Calculated properties

formula	space group	case	theory	remark	result
GaAl3Sb2As2	Pm	+1% uniaxial strain along [010]	PET-OMat-S (machine-learned potential)	-	volume per atom 26.9 Å³ per atom
TiSe2	-	sheet, on the lattice of GeSe2	DFT-PBEsol	-	E_vac − EF 5.41 eV
AgPb3	I4/mmm, No. 139	-	DFT-PBEsol	-	volume per atom 26.6 Å³ per atom
PbSiP2	P3m1, No. 156	-	PBE+D3(BJ)	without LO-TO splitting	highest phonon wavenumber at q = 0 (without LO–TO splitting) 527 cm^-1
ScSbSe2Te	R3m, No. 160	-	r2SCAN+rVV10	-	directional harmonic mean hole mass ⟨1/mh*⟩⁻¹ 0.293 m_0
CuGaSTe	I212121, No. 24	-	DFT-PBE	-	largest Te–ligand distance in the first coordination shell 2.624 angstrom
Cr4NbN5	Immm	on the lattice of Ti4NbN5	DFT-PBEsol	-	total magnetic moment per atom 1.03 μB per atom
CuAl2Se4	Fd-3m, No. 227	at the lattice parameters of CuCr2Se4	DFT-PBE	doubtful	N(E) within ~0.4 eV of EF 0.449 states/eV per atom
Na2HCl	R-3m	+3% biaxial strain in the (0001) plane	PET-MAD-S 1.6 (machine-learned potential)	-	ΔE vs. the undeformed cell 5.172 meV per atom; average of the two in-plane principal stresses (tension taken as positive) 1.415 GPa
SrNbO2Se	P4/mmm, No. 123	-	rSCAN	doubtful: it includes the strain energy of another functional's geometry	enthalpy of formation -2.33 eV per atom
In4NAs2Sb	Pmm2, No. 25	-	DFT-r2SCAN	-	volume per atom 26.1 Å³ per atom
Ga3Al2BN6	P3m1, No. 156	-	HSE06@PBE	-	calculated smallest direct gap 3.979 eV